DFT results

Crystal  Space group  Functional  Longitudinal speed of sound in a polycrystal [km/s]  Transverse speed of sound in a polycrystal [km/s]  Elastic Debye temperature [K]
Ag₇Ru  I4/mmm  r2SCAN meta-GGA  3.833  1.769  230.5